At the PBEsol level, the (001) surface of CsAuTeSe2 (C2/c) (3.6 Å film) shows an electron affinity of 3.16 eV.

According to PET-OMAD-S (machine-learned potential), Ag₇Au₄Sb (C2/m, #12) has a lowest optical phonon at the zone centre (negative if imaginary) of 40.47 cm⁻¹.

According to LAK, MgP₂Zn₂ (P3̄m1, #164) has a mean electron effective mass of 0.24 electron masses.

According to SG4, Ca₂Ga₃Pd₄Sb (P4̄m2, #115) has a density of states within about 0.4 eV of the Fermi level of 0.466 states/eV per atom.

At the r²SCAN level, the Ga_{Al} defect (next to 1 Ag, 6 Al and 5 Cu) in Ag₃Al₅Cu₂ (Cm, #8) (1 in 15) shows a density of states within about 0.4 eV of the Fermi level of 0.244 states/eV per atom.

According to r²SCAN, the CrW₈(1 1 0) surface (I4/mmm, #139) (13.2 Å film) has a density of states within about 0.2 eV of the Fermi level of 0.621 states/eV per atom.

At the HSE06 level, Au2Ag3Pd5Sn2 (Cm) (remark: doubtful) shows an energy of mixing from AuAg4Sn and AuPd4Sn in the Amm2 structure of -20.90 meV/atom.

According to WC, CaCoRuSi₂ (I4̄m2, #119) (remark: doubtful: it includes the strain energy of another functional's geometry) has a formation energy of -0.69 eV per atom.

At the r²SCAN level, the Ge_{Zn} defect in hexagonal zinc metatitanate (1 in 8) shows a lattice constant a of 5.092 Å, a lattice constant c of 13.98 Å, a mean distance from the doped site to its 6 nearest neighbours of 2.209 Å and a change in volume per atom of 1.636 %.

According to PET-OMat-S (machine-learned potential), Ge₃RuSr (P6₃/mmc, #194) has a shear modulus (Hill average) of 49.40 GPa, a Young's modulus (Hill average) of 125.0 GPa, an elastic constant C11 of 169.2 GPa, an elastic constant C12 of 66.04 GPa, an elastic constant C13 of 40.42 GPa and an elastic constant C33 of 169.9 GPa.

According to mBEEF, GaPd₅Pt₆ (Immm, #71) has a density of states within about 0.4 eV of the Fermi level of 1.159 states/eV per atom.

At the r2SCAN+D3(BJ) level, the neutral Sᵢ defect in Hf₄S₁₀Ti (P3̄m1, #164) (45-atom cell, from the pure elements) shows a formation energy of 1.54 eV.

According to BEEF-vdW, the (11-20) surface of Ti2Ir3Sn2 (R3m) (6.6 Å film) has a work function of 4.47 eV.

According to mBEEF, the AuCa₂Ga(1 1 0) surface (P4/mmm, #123) (10.1 Å film) has a density of states within about 0.2 eV of the Fermi level of 0.567 states/eV per atom.

According to HSE06, the Cu₂HfS₄Tl₂(0 1 0) surface (C2/m, #12) (5.6 Å film) has an electron affinity of 3.05 eV.

At the r²SCAN level, the Au₂Cu₃InSn₆(112̄0) surface (R3̄, #148) (3.7 Å film) (remark: doubtful) shows a work function of 4.42 eV.